r2SCAN predicts that Mn₂NiHg₂ (I4/mmm) has a K0 of 87 GPa. r2SCAN predicts that ScMgAg (P4/mmm) has a magnetic moment of 0.00 Bohr magnetons per atom. PBE predicts that KCuTe (I4/mmm) has a computed energy gap of 0.75 eV. r2SCAN+U gives Li₃NiF₅ (Cm) a crystallographic density Dx of 3.40 g/cm^3. r2SCAN+D3 gives SrLaO₂Cl (Cmcm) a crystallographic density Dx of 4.58 g/cm^3. r2SCAN gives RbKSiF₆ (P4/nmm) a mean atomic volume of 15.4 Å³/atom. diffusion Monte Carlo on cohesion (with LDA's fixed nodes, against r2SCAN+rVV10) predicts that CaMg2Sb2 (P-3m1) has a DMC correction to the cohesive energy of -0.28 eV/atom. PBE gives Ba₂Lu₂O₄Te (P-1) a crystallographic density Dx of 6.70 g/cm^3 and an E_coh of 5.90 eV/atom. r2SCAN+rVV10 predicts that GeH₂As₂O₈·H₂O (P1) has a computed energy gap of 4.32 eV. r2SCAN+rVV10 gives MnFePt₂ (P4/mmm) a crystallographic density Dx of 14.74 g/cm^3, an energy relative to the most stable decomposition products of 41 meV atom⁻¹, an E_coh of 5.66 eV/atom and a DOS at the Fermi level of 0.69 per eV per atom. r2SCAN predicts that SmMoO4Cl (C2/m) has a crystallographic density Dx of 4.52 g/cm^3 and an energy relative to the most stable decomposition products of -24 meV atom⁻¹. HSE06 gives CsRb₂Bi (Fm-3m) a computed energy gap of 0.76 eV.